Simulation summary

According to GGA-PBEsol, Mg$_{4}$La$_{6}$GaSn in Cmmm (m/n superlattice, m = 1, n = 1) has a crystallographic density D$_{x}$ of 5.353 g/cm3, a ⟨d$_{NN}$⟩ of 3.282 Å, a length of lattice vector a of 5.451 Å, a unit-cell parameter b of 16.45 Å, a c of 7.744 Å and a mean interatomic distance between tin and its 12 nearest neighbouring atoms of 3.529 Å. Measurements on GdGa2 (P6/mmm) find a = 4.221, c = 4.141 Å (AlB2 type, X-ray diffraction). According to GGA-PBEsol, GdGa2 in P6/mmm has a crystallographic density D$_{x}$ of 7.965 g/cm3, a ⟨d$_{NN}$⟩ of 2.665 Å, a length of lattice vector a of 4.186 Å, a c of 4.076 Å and a mean interatomic distance between gallium and its 3 nearest neighbouring atoms of 2.417 Å. According to GGA-PBEsol, CaCoAuSiGe in Imm2 (m/n superlattice, m = 3, n = 3) has a crystallographic density D$_{x}$ of 7.692 g/cm3, a ⟨d$_{NN}$⟩ of 2.568 Å, a length of lattice vector a of 4.080 Å, a unit-cell parameter b of 4.096 Å, a c of 30.75 Å and a mean interatomic distance between silicon and its 5 nearest neighbouring atoms of 2.411 Å. According to r²SCAN, HfTiPd$_{2}$Ni$_{2}$Al$_{2}$ in P-4m2 (m/n superlattice, m = 1, n = 1) has a crystallographic density D$_{x}$ of 8.773 g/cm3, a ⟨d$_{NN}$⟩ of 2.634 Å, a length of lattice vector a of 4.341 Å, a c of 6.133 Å, a mean interatomic distance between hafnium and its 8 nearest neighbouring atoms of 2.702 Å and a mean interatomic distance between titanium and its 8 nearest neighbouring atoms of 2.614 Å. According to r²SCAN, WPt$_{2}$Co in Ama2 has a crystallographic density D$_{x}$ of 18.42 g/cm3, a ⟨d$_{NN}$⟩ of 2.615 Å, a length of lattice vector a of 4.455 Å, a unit-cell parameter b of 9.377 Å, a c of 5.463 Å and a mean interatomic distance between platinum and its 12 nearest neighbouring atoms of 2.733 Å. According to GGA-PBEsol, MgZnSi in P4$_{2}$/mmc (m/n superlattice, m = 1, n = 1) has a crystallographic density D$_{x}$ of 3.486 g/cm3, a ⟨d$_{NN}$⟩ of 2.632 Å, a length of lattice vector a of 4.252 Å, a c of 6.207 Å, a mean interatomic distance between magnesium and its 4 nearest neighbouring atoms of 2.632 Å and a mean interatomic distance between zinc and its 4 nearest neighbouring atoms of 2.632 Å. According to HSE, Cs$_{2}$MnCdBr$_{6}$ in P-3m1 (m/n superlattice, m = 1, n = 1) has a crystallographic density D$_{x}$ of 4.264 g/cm3, a ⟨d$_{NN}$⟩ of 2.958 Å, a length of lattice vector a of 7.811 Å, a c of 6.726 Å, a mean interatomic distance between manganese and its 6 nearest neighbouring atoms of 2.712 Å and a mean interatomic distance between cadmium and its 6 nearest neighbouring atoms of 2.779 Å. At the r²SCAN level, Ag$_{4}$InGa in C2/m (m/n superlattice, m = 2, n = 2) shows a crystallographic density D$_{x}$ of 9.514 g/cm3, a ⟨d$_{NN}$⟩ of 2.849 Å, a length of lattice vector a of 5.157 Å, a unit-cell parameter b of 8.794 Å, a c of 9.482 Å and an angle β between the conventional lattice vectors a and c of 90.26 degrees.